DFT results

With r2SCAN, we obtain for Ba3Zn5In2O11 [F-43m] a highest polar LO phonon frequency of 596 1/cm.
With r2SCAN, we obtain for GaO6TaTi [P4_2nm, no. 102] a max. electronic part of the linear EO coefficient r of 0.46 pm/V.
Calculations on electrons in Sm2O2(CN2) [P-3m1] with HSE06 yield a thermoelectric power (TEP) at 900 K with doping of 1e+18 per cubic centimetre of -683 uV/K, a thermoelectric power (TEP) at 900 K with doping of 1e+19 per cubic centimetre of -486 uV/K, a thermoelectric power (TEP) at 900 K with doping of 1e+20 per cubic centimetre of -297 uV/K and a thermoelectric power (TEP) at 900 K with doping of 1e+21 per cubic centimetre of -142 uV/K.
Calculations on AlSiS [R-3m] (at 600 K) with r2SCAN+rVV10 yield a cutoff frequency for 50% of the phonon heat transport in 100 nm grains of 119 1/cm and a cutoff frequency for 90% of the phonon heat transport in 100 nm grains of 205 1/cm.